Simulation summary

Q: What does DFT-PBEsol give for neutral Li at an interstitial site (Li<sub>i</sub>) in Sr<sub>5</sub>CdO<sub>6</sub> (Pmmm) (24-atom cell, chemical potentials of the pure elements)?
A: The defect formation enthalpy ΔH<sub>f</sub> is 0.9 eV.

Measurements on bulk Al2S3 (P61) find a band gap of 4.1 eV.
Task: estimate the PBE0@PBE result for the (0001) face of Al<sub>2</sub>S<sub>3</sub> (R-3c) (10.9-Å-thick slab).
Answer: theoretical energy gap 2.9 eV

Task: estimate the DFT (LDA) result for the (110) face of Ag<sub>4</sub>WO<sub>4</sub> (I4/mmm) (9.9-Å-thick slab).
Answer: ionization energy 5.1 eV

Q: What does PBE+D3(BJ) give for WSeS (C2/m)?
A: The V/N is 19 A^3/atom.

Q: What does MACE-MPA-0 (machine-learned potential) give for Hf<sub>2</sub>RuNi (P4/mmm)?
A: The V/N is 17 A^3/atom.

Task: estimate the DFT-PBEsol result for the (001) surface of NiH (Fm-3m) (11.2 Å film) (remark: doubtful).
Answer: D(E) averaged from about 0.2 eV below to about 0.2 eV above E<sub>F</sub> 0.490 states/eV per atom

Q: What does PET-MAD-S 1.6 (machine-learned potential) give for the (10-10) face of WMo<sub>2</sub> (P-3m1) (15.4-Å-thick slab)?
A: The γ<sub>surf</sub> is 3.3 J/m^2.

Task: estimate the HSE06@PBE result for Al<sub>5</sub>GaN<sub>6</sub> (P31m).
Answer: theoretical energy gap 5.1 eV

Task: estimate the HSE06@PBE result for the (010) face of HfSnO<sub>4</sub> (Cmmm) (13.6-Å-thick slab).
Answer: theoretical energy gap 3.7 eV

Q: What does PBE0@PBE give for a nanosheet of In<sub>6</sub>Se<sub>5</sub>S (Cm) (thickness 1 layer) (remark: doubtful)?
A: The electron affinity (EA) is 3.9 eV.

Q: What does PBE+D3(BJ) give for P4Se5S (Cm)?
A: The V/N is 21 A^3/atom.

In experiments on the (110) surface of GaSb (F-43m), the ionisation energy is 4.76 eV (single crystal, (110) face, photoelectric threshold).
Task: estimate the DFT-PBE result for the (110) face of zinc-blende GaSb (17.6-Å-thick slab).
Answer: ionization energy 4.5 eV

Task: estimate the DFT-PBE result for In replacing Cd (InCd) (next to 6 Se) in Cd<sub>4</sub>Se<sub>3</sub>S (Pm-3m) (12.5% In doping) (remark: doubtful).
Answer: D(E) averaged from about 0.4 eV below to about 0.4 eV above E<sub>F</sub> 0.098 states/eV per atom

Task: estimate the DFT-PBEsol result for the (10-11) face of BaCd<sub>2</sub>Sb<sub>2</sub> (P-3m1) (3.7-Å-thick slab).
Answer: ionization energy 4.0 eV

Q: What does DFT-r2SCAN give for a neutral Pb-on-S antisite in Pb3CdSSe3 (R3m) (32-atom cell)?
A: The average nearest-neighbor outward relaxation at the defect site is 0.086 angstrom and the largest displacement magnitude among host-lattice atoms is 0.143 angstrom.

Task: estimate the MACE-MPA-0 (machine-learned potential) result for Fe<sub>4</sub>Co<sub>6</sub>MnPdNi<sub>4</sub> (Fmmm).
Answer: isotropic shear modulus μ (Hill approximation) 79.95 GPa, E<sub>VRH</sub> 206.1 GPa, highest zone-center phonon frequency of the computed cell 260.7 cm⁻¹, ΔH<sub>mix</sub> relative to Fe<sub>2</sub>Co<sub>3</sub>MnNi<sub>2</sub> (Pmmm) and Fe<sub>2</sub>Co<sub>3</sub>PdNi<sub>2</sub> (Pmmm) 8.471 meV per atom, ν<sub>H</sub> 0.289 and v<sub>L</sub> (polycrystal) 5.574 km s⁻¹